When Pb2BiNbO6 (R3) (on the lattice of Sn2BiNbO6) is calculated with rVV10, the lowest optical-branch frequency at the BZ center (negative for an imaginary mode) is 61.59 cm-1.